orthorhombic Ba3ScAlO6 (Cmcm, no. 63) | r2SCAN0 | calculated energy band gap 4.04 eV
tetragonal Rb2MgCl2Br2 (I4/mmm, no. 139) | DFT-HSE06 | cell volume per atom 31.3 Å^3/atom
K2NiF4-type barium orthostannate, Si_{O} (next to 1 Sn), 1 out of 20 | DFT-r2SCAN | total magnetization of the cell 2 μB | largest local magnetic moment (spin contribution) 0.752 μB
tetragonal CrPd8(100) surface (I4/mmm, no. 139), 16.4 Å thick film | DFT-PBEsol (remark: not the ground state) | calculated energy band gap 0.00 eV
tetragonal LaYSbO2(100) surface (I4mm, no. 107), 7.8 Å thick film | DFT-PBEsol (remark: doubtful) | work function 3.17 eV
tetragonal SrMg2PtGa(100) surface (I4mm, no. 107), 4.4 Å thick film | DFT-PBEsol | work function 2.94 eV
Nb3TeCl7 (P-3m1), sheet, 2 layers | r2SCAN+D3(BJ) | direction-averaged hole mass mh (harmonic mean) 2.774 m_0
tetragonal AlTiTaO6(100) surface (P42nm, no. 102), 9.2 Å thick film | DFT-HSE06 | ionisation energy 8.97 eV